Calculated properties

wurtzite Zn0.67Mg0.33O with Sc on 8.33% of the cation sites and compensating vacancies on 4.17% of the cation sites, stress-free, one quasi-random Zn26Mg16Sc4O48 cell, single domain | PBEsol (remark: the same calculation in r2SCAN+rVV10 missed its lab check; uncertain, as one strain is very soft) | d31 -17.0 pm/V | d15 -8.2 pm/V
vacancy-compensated Ag-doped Pca2₁ Hf0.5Zr0.5O2, Ag on 6.25% of cation sites and vacancies on 4.69% of O sites, fully relaxed (zero stress), one Hf15Zr15Ag2O61 SQS realization, single ferroelectric domain, Voigt axes 1 ∥ long lattice vector and 3 ∥ P counted from fluorite | r²SCAN (remark: not checked against measurements) | d31 4.1 pm/V | d32 -5.1 pm/V | d15 4.9 pm/V | d24 13.6 pm/V